Calculated properties

Rb5NaO2Te (P4/mmm, #123) was studied in DFT (PBEsol), where its bulk modulus B0 equals 19 GPa.

TaGeSe2 (P-6m2, #187) was studied in HISS, where its bulk modulus B0 equals 74 GPa.

Within DFT (PBEsol), YNi4Al (Cmmm, #65) is found to have a bulk modulus B0 of 154 GPa.

NbWSe3Te (P3m1, #156) was studied in rVV10, where its bulk modulus B0 equals 45 GPa.

Within PET-OMat-S (machine-learned potential), Au3TaTe4 (P-43m, #215) is found to have a bulk modulus B0 of 21 GPa.

Within DFT (PBEsol), Hf2ZrTa3Cu2 (I4mm) (remark: doubtful: it relaxed to a cell whose proportions differ from the given one's by over 8%) is found to have a bulk modulus B0 of 151 GPa.

Within DFT (PBEsol), Ca2AuIn (P4/mmm) is found to have a bulk modulus B0 of 46 GPa.

Within PET-OMat-S (machine-learned potential), Sc4PN3 (Pm-3m, #221) is found to have a bulk modulus B0 of 125 GPa.

Cu4AgAl5 (P4/mmm, #123) was studied in DFT (PBEsol), where its bulk modulus B0 equals 120 GPa.

Within DFT (PBEsol), Au4Ca4Bi3Sb (P-43m) is found to have a bulk modulus B0 of 61 GPa.

Within r2SCAN meta-GGA, MgSiO3 (C2/m, #12) is found to have a bulk modulus B0 of 145 GPa. Experimentally, MgSiO3 (perovskite, Pnma) has a bulk modulus of 258 GPa (powder, isothermal, pressure derivative assumed 4, static compression).

Sr2PtZn3 (R-3m, #166) was studied in HSE06 hybrid DFT, where its bulk modulus B0 equals 54 GPa.

Within PET-MAD-S 1.6 (machine-learned potential), CaSc2Au3 (P4/mmm, #123) is found to have a bulk modulus B0 of 78 GPa.

Within PET-MAD-S 1.6 (machine-learned potential), In5GaP6 (C222) is found to have a bulk modulus B0 of 67 GPa.

Within DFT (PBEsol), LuCoZn (Imma, #74) is found to have a bulk modulus B0 of 122 GPa.

Within PET-OMAD-S (machine-learned potential), CuGe2P3 (Imm2, #44) is found to have a bulk modulus B0 of 87 GPa. In the lab, CuGe2P3 (E1, F-43m) shows a bulk modulus of 86.7 GPa.